Computed values

Lu4Se5S in Pm was studied in HSE06, where its computed smallest direct gap equals 2.402 eV.
Within PET-OMAD-S (machine-learned potential), HgZn3S2Se2 in Amm2 is found to have a formation energy of -0.58 eV per atom.
WSeTe in P-3m1 was studied in r2SCAN+rVV10, where its lowest optical phonon at the zone centre (negative if imaginary) equals 15.20 cm⁻¹.
Within mTASK, BaSr2Sb2 in P-3m1 is found to have a hole mass (harmonic mean over directions) of 0.412 m_e.
Within HSE03, SbSAt in P2_1/m is found to have a computed band gap of 1.55 eV.
Within PBEsol+SOC, Co5Ga in Cmmm is found to have a net magnetic moment of 1.13 μB per atom.
Within r2SCAN+SOC, NbSiP in P4/nmm is found to have a volume of 15.2 Å³ per atom.
PbSnTe2 in R3m (+2.4% [1-100] uniaxial strain, lateral dimensions fixed) was studied in HSE06, where its lowest optical phonon at the zone centre (negative if imaginary) equals 37.66 cm⁻¹.
Within PBEsol, Pb2Cd2S3Te in Cm is found to have an elastic Debye temperature of 183.9 K.
Within OFR2, BaLiN in I4mm is found to have a volume of 18.7 Å³ per atom.
Within r2SCAN+SOC, K2PtSb2 in Cmcm is found to have a formation energy of -0.56 eV per atom.
Mg2BiN in R-3m was studied in HSE06, where its volume equals 17.4 Å³ per atom.